Simulation summary

PBE predicts that Sc7InN8 [C2/m] (+1% biaxial strain in the (010) plane, other dimensions held) has an average nearest-neighbor distance of 2.248 Å, a shortest center-to-vertex distance in the In coordination polyhedron of 2.337 Å and a distance from In to its farthest first-shell neighbor of 2.364 Å. LDA gives HfVNb2N4 [P2/m] (+1.6% biaxial strain in the (100) plane, other dimensions held) an average nearest-neighbor distance of 2.159 Å, a shortest center-to-vertex distance in the Hf coordination polyhedron of 2.178 Å and a distance from Hf to its farthest first-shell neighbor of 2.183 Å. PBEsol predicts that CoNi3Ge2Si2 [P4mm] (+1.6% uniaxial strain along [001], other dimensions held) has an average nearest-neighbor distance of 2.377 Å, a shortest center-to-vertex distance in the Ni coordination polyhedron of 2.336 Å and a distance from Ni to its farthest first-shell neighbor of 2.741 Å. PBEsol gives CuHfF6 [P-1] (+3% [100]/[010] shear strain) an average nearest-neighbor distance of 1.977 Å, a shortest center-to-vertex distance in the F coordination polyhedron of 1.954 Å and a distance from F to its farthest first-shell neighbor of 2.050 Å. PBE+D3(BJ) predicts that ScTaCl8 [P2] (+4.5% [010]/[100] shear strain) has an average nearest-neighbor distance of 2.341 Å, a shortest center-to-vertex distance in the Ta coordination polyhedron of 2.258 Å and a distance from Ta to its farthest first-shell neighbor of 2.504 Å. PBEsol predicts that GdYSi4 [I-4m2] (+1.12% [001]/[100] shear strain) has an average nearest-neighbor distance of 2.560 Å, a shortest center-to-vertex distance in the Y coordination polyhedron of 3.020 Å and a distance from Y to its farthest first-shell neighbor of 3.135 Å. r2SCAN predicts that La2Hg [P63/mmc] (on the lattice of La2In) has an average nearest-neighbor distance of 3.364 Å and an average nearest-neighbor distance at the 11-coordinate Hg site of 3.565 Å. r2SCAN predicts that a two-dimensional crystal of PdNb2Se6 has an average nearest-neighbor distance of 2.531 Å, a vertical height h between the lowest and highest atoms of 3.878 Å, an a of 3.401 Å, a b-axis lattice constant of 19.03 Å and an average nearest-neighbor distance at the 3-coordinate Se site of 2.601 Å.